1. Cs6RbKAu4P4 [Cm]: PBEsol+D3(BJ) (remark: doubtful: it includes the strain energy of another functional's geometry) mixing enthalpy with respect to Pm Cs₃KAu₂P₂ and Pm Cs₃RbAu₂P₂ -0.299 meV per atom